Compound; System; Theory; Remark; Result
a Si dangling bond (backed by two O and one Si) near the interface of SiO2 on Si(001) (model 2); 0.9 Å into the amorphous SiO2 from interface 1, total charge 0, reaction: Si• + HF → Si-F + H; DFT-r2SCAN; "one path at one site in one model; a route with other bond changes is lower; the released atom ends up bonded, not free; an end point may not be fully relaxed; more than one step, with one saddle converged; the path dips below its end; only H's modes are counted; not checked against measurements"; "zero-point energy correction to the forward activation energy, with hydrogen -0.182 eV; forward-barrier shift from zero-point motion with deuterium -0.129 eV; ZPVE correction to the reverse reaction barrier with H -0.103 eV; zero-point correction to the reverse barrier with deuterium -0.073 eV; reaction-energy shift from zero-point motion for ¹H -0.079 eV; ZPE correction to ΔE_rxn with D in place of H -0.056 eV"
reaction CH3C* + O* → CH2C* + OH* on the Mo(111) surface; -; rev-vdW-DF2; not checked against measurements; reaction energy for separately adsorbed reactants and products 0.33 eV